First-principles data

When rhombohedral ordered Mg3Sb1.5As0.5 (No. 166) is calculated with r2SCAN meta-GGA (remark: doubtful: the cell and its end members may not have kept one structure), the energy of mixing from Mg3As2 and Mg3Sb2 in the Pn-3m structure is 5.665 meV/atom.